Computed values

According to r2SCAN, C on As's site next to interstitial H in cubic BAs (F-43m) (charge -1, C3v symmetry) (remark: further local modes may be missing) has a bond length H-B (at the defect, 64-site cell, one k-point) of 1.210 Å, a mean distance from C to 3 B neighbours (for the defect's C, 64-site cell, one k-point) of 1.639 Å and a net spin moment of 1 μB.

At the r2SCAN level, the Cu interstitial in lead(II) zirconate (#55) shows a distance from the Cu atom to its nearest neighbour, O (charge +3) of 1.83 Å, a distance from the Cu atom to its nearest neighbour, O (charge +2) of 1.95 Å, a distance from the Cu atom to its nearest neighbour, O (charge +1) of 1.91 Å and a distance from the Cu atom to its nearest neighbour, O (charge -1) of 2.04 Å.

At the r2SCAN+rVV10 level, the band of the C-C stretch of CH3 bonded to C (mixed with the rock of CH3 bonded to C; the higher in wavenumber of 2 such; one mode per cell) at the reacting site after the step Si-H* + Ru(EtCp)(dmpd) → Si-Ru(EtCp)* + Hdmpd (dmpd = 2,4-dimethylpentadienyl) on H-saturated Si(100)-2×1 (two H per dimer, one on each Si) (1.2 nm² supercell) (remark: not checked against measurements; the product may have lower forms) shows an infrared intensity (per cell, field normal to the surface) of 1.4 km/mol.

At the harmonic transition-state theory on RPBE//rev-vdW-DF2 level, the elementary step *SiI₂CH₃ → *SiICH₃ + *I on the Si/Ti-terminated (131) facet of TiSi₂ (C54 structure, a < b < c) shows a log10 of the forward rate constant in s⁻¹ (200 °C) of 12.3, a log10 of the forward rate constant in s⁻¹ (300 °C) of 12.3, a log10 of the forward rate constant in s⁻¹ (400 °C) of 12.4 and a log10 of the backward rate constant in s⁻¹ (300 °C, per site at unit coverages) of 9.2.

At the RPBE level, a Si dangling bond (backed by two Si and one O) near the interface of HfSiO4 on Si(001) (0.7 Å into the Si from interface 1, the upper (001) face of Si against HfSiO4, total charge 0, reaction: Si• + H2O → Si-OH + H) (remark: one path at one site in one model; the start was held apart, and is no minimum; the released atom ends up bonded, not free; the path dips below its start; not checked against measurements) shows an energy of the initial state relative to the neutral dangling bond alone and H2O in the gas of 0.46 eV.

At the r2SCAN level, Mn on Al's site at the As core of the perfect 60° dislocation in AlAs (F-43m) (Burgers vector 1/2⟨110⟩, line along ⟨110⟩, glide plane (111), core structure: glide set, with a 5/7 ring and a single period, one defect per 16.1 Å of line) shows a distance from Mn to its nearest atom (at the core, charge +1) of 2.52 Å, a Löwdin charge of Mn (at the core, charge +1) of 1.08 e, a Hirshfeld moment of Mn (at the core, charge +1) of 4.41 μB, a distance of its best site from the core's centre (charge +1) of 3.0 Å and an excess Voronoi volume of its best site in the clean core (charge +1) of 0.1 %.

At the HSE06 on r2SCAN geometries level, an O atom (bonded to 2 In and 2 Zn; 2.65 Å from the defect) at an O vacancy with one H 3.6 Å away (charge -1; as H on metal; the missing O was bonded to 2 In and 2 Zn; the metals nearest to the vacant site are In at 1.8 Å, In at 2.1 Å, Zn at 2.3 Å, Zn at 2.4 Å and In at 3.5 Å) in amorphous In-Ga-Zn oxide (In:Ga:Zn = 1:1:4) (remark: such values missed their lab check; a learned potential made the glass; it may ionize in a larger cell; metals trap two of the electrons, and in HSE06 such forms are almost never as stable as charge +1) shows a quadrupole coupling C_Q of ¹⁷O of -1.68 MHz.

At the finite-field PBEsol level, those unreacted Si-H bonds that were held in place (1 per cell) around the step Si-H* + Hf(NMe2)4 → Si-Hf(NMe2)3* + HNMe2 on H/Si₀.₅Ge₀.₅(100)-(2×1) with two H per dimer (one on each atom) (1.2 nm² supercell) (remark: not checked against measurements; one random arrangement of the alloy; the product may have lower forms; each bond is taken as a local mode) shows a summed infrared intensity of their stretches (after the step, field normal to the surface) of 8 km/mol.

At the r2SCAN level, carbon impurity on a germanium site at a pure-edge Lomer dislocation in germanium (#227) (Burgers vector 1/2⟨110⟩, line along ⟨110⟩, glide plane (001), core structure: 5/7 ring, one defect per 16.1 Å of line) (remark: the crystal between the cell's cores is strongly sheared) shows a distance from C to its nearest atom (in the bulk, charge 0) of 2.10 Å, a Löwdin charge of C (in the bulk, charge 0) of -0.61 e and a relaxation volume (in the bulk, charge 0) of -27.0 Å³.

At the DD-r2SCAN level, Cd replacing Ge in tetragonal germanium(IV) oxide (most favourable atomic arrangement for each defect charge) (remark: the supercell may bias an open shell's anisotropy; not checked against measurements) shows a lowest principal value of the elastic dipole (positive if it expands the crystal) (charge 0) of 13.3 eV, a middle principal value of the elastic dipole (positive if it expands the crystal) (charge 0) of 16.9 eV and a highest principal value of the elastic dipole (positive if it expands the crystal) (charge 0) of 23.4 eV.

According to DD-PBE0 on HSE06 geometries, Zr on Al's site next to interstitial N in wurtzite AlN (P63mc) (charge -1, spin 1/2, about C1 symmetry, nucleus: Al with 4 N at 1.76 to 1.91 Å, 3.36 Å from the atom with the most spin) (remark: this charge is never the stable one) has a quadrupole coupling eQVzz/h of ²⁷Al of -8.36 MHz and a net spin on the atom (in its Voronoi cell) of -0.001 electrons.

At the PBEsol level, a Ta adatom on Mo(100) shows a distance to the nearest Mo atom (at the easiest hop's saddle) of 2.35 Å, a height above the clean surface's outermost atom (at the easiest hop's saddle) of 1.06 Å, a Bader charge (at the easiest hop's saddle) of 0.20 e and a magnitude of its Hirshfeld spin moment (at the easiest hop's saddle) of 0.00 μB.

According to B3LYP-D4/C-PCM, Si–Si bond cleavage in the silicon cluster model SiF₃-SiF₃ by OH⁻ in aqueous solution (3 additional explicit water molecules, 1 M etchant, associative mechanism) (remark: this method missed its lab check) has a Gibbs energy rise at 25 °C (between the two points that set ωB97M-V's barrier) of 33.5 kJ/mol.

According to rev-vdW-DF2, the reaction Ti(N(CH3)2)3(Cp)* → Ti(cyclo[CCHCHCHCH])(N(CH3)2)3* + H* on N/Ti-terminated TiN(100) (remark: this method missed its lab check) has an activation barrier from the adsorbed reactant of 0.91 eV.

At the RPBE on r2SCAN geometries level, La diffusion by exchange with a vacancy in AlOs (#221) (La substituting for Os together with an Os vacancy as the initial state, whose lowest-energy solute-vacancy complex places La on an Al site) (remark: not checked against measurements; an upper bound; activation energies built on it missed their lab check) shows a migration barrier (in all three dimensions) of 2.82 eV and a top of the highest hop in which the guest moves (above the lowest guest-vacancy pair) of 0.86 eV.

At the harmonic transition-state theory on RPBE//rev-vdW-DF2 level, dissociation of adsorbed I2 into 2 adsorbed I atoms on Si/Ti-terminated Ti₅Si₃(0001) (remark: the program warned about an electronic state; no saddle was found on the path; a reactant or product has no intact minimum) shows a log10 of the backward rate constant in s⁻¹ (300 °C, per site at unit coverages) of -11.5.

According to r2SCAN, an O atom (bonded to 2 In and 2 Zn; 3.20 Å from the defect) at interstitial H (charge -1; as a hydroxyl; nearest metals Zn at 2.4 Å, In at 2.5 Å, Zn at 2.6 Å, In at 2.7 Å and Zn at 2.7 Å) in amorphous oxide of In and Zn in the atomic ratio 1:2 (remark: such values missed their lab check; a learned potential made the glass; it may ionize in a larger cell; metals trap two of the electrons, and in HSE06 such forms are almost never as stable as charge +1) has a quadrupole coupling C_Q of ¹⁷O of 2.40 MHz and a field-gradient asymmetry η of 0.81.

At the LAK on r2SCAN+rVV10 geometries level, 2H-MoS2 (P63/mmc) with V on 3.12% of the Mo sites (5.8×10²⁰ cm⁻³) (bulk layered crystal, periodic array of neutral dopants, at the undoped r2SCAN+rVV10 lattice, no spin-orbit coupling) (remark: not checked against measurements) shows a Fermi level below the valence band edge (undoped host with as many holes in jellium) of 0.323 eV.

According to r2SCAN ΔSCF on r2SCAN+rVV10 geometries, a C atom (bonded to 3 H and C; one of 6 alike) of intact adsorbed SiH2(NHtBu)2 on uncovered (111) face of copper (adsorption density 0.67 nm⁻²) (remark: not checked against measurements) has an initial-state part of the C 1s shift (relative to C bonded to 3 H and C in gaseous SiH2(NHtBu)2, after adding the adsorbate-free surface's work function) of 1.24 eV.

At the r2SCAN level, an O atom (bonded to 1 In and 3 Zn; 3.52 Å from the defect) at an O vacancy with one H 3.5 Å away (charge -1; as H on metal; the missing O was bonded to 1 In and 3 Zn; the metals nearest to the vacant site are Zn at 1.5 Å, Zn at 2.0 Å, Zn at 2.1 Å, In at 2.1 Å and In at 3.5 Å) in amorphous oxide of In and Zn in the atomic ratio 1:3 (remark: not checked against measurements; a learned potential made the glass; it may ionize in a larger cell; metals trap two of the electrons, and in HSE06 such forms are almost never as stable as charge +1; without the cell's charged background, about 0.2 eV higher per unit of positive charge; with the core hole its sign may differ) shows an initial-state O 1s binding-energy shift (relative to its element's mean in the defect-free film) of -0.14 eV and an initial-state O 1s binding-energy shift (relative to the same atom without the defect) of -0.05 eV.

At the PBEsol on r2SCAN geometries level, an extra Rh atom in amorphous GeS2 (mean over cells' lowest sites) (remark: not checked against measurements; a learned potential made the glass; the guest binds to a flaw of the glass in some cells; charge or spin leaves the guest in some cells; an electronic state is unsure; inside a band) shows a transition level above valence band (+3/+1) of -0.47 eV.

According to r2SCAN+rVV10, the etch step CCl4(g) → CCl3 (on 2 Mg) + Cl (on 2 Mg), where the CCl3 is held only through its Cl, with no bond from its C to the surface (CCl4 breaking its C-Cl bond) on uncovered MgO (100) crystal face (1.41 nm² supercell) (remark: the saddle may be that of another motion) has a Cl-C distance at the transition state (a bond that the reaction breaks) of 3.69 Å and a lower bound on the transition state's imaginary frequency of 236 cm-1.

According to r2SCAN on r2SCAN+rVV10 geometries, a Mo atom (bonded to 6 F, and to O of the surface) of intact adsorbed MoF6 on hydroxylated hexagonal La₂O₃(0001) surface at a coverage of 10.0 OH nm⁻² (adsorption density 0.83 nm⁻²) (remark: one of several forms of this termination; the surface is metastable, as it has a lower form; a bond of the surface opens) has a Bader charge of Mo (ground state) of 3.05 e.

At the HSE06 level, Al on Hf's site next to Si on Hf's site in HfZrO4 (Pc) (polar orthorhombic phase, Hf and Zr in alternate (001) planes, charge 0, spin 1/2, about C1 symmetry, nucleus: O with 2 Hf at 2.04 to 2.13 Å and 1 Zr at 2.15 Å, 4.85 Å from the atom with the most spin) (remark: a lower, rearranged state exists) shows a net p spin on the atom (in its PAW sphere) of 0.013 electrons.